Computed values

At the HISS level, the (10-10) face of Pd2Te3 (space group P-3m1) (14.2 Å thick layer) shows a calculated band gap of 0.0 eV.

At the GGA-PBEsol level, Ag2InZn (space group I4/mmm) (remark: without LO-TO splitting) shows a top optical phonon of 157 cm-1.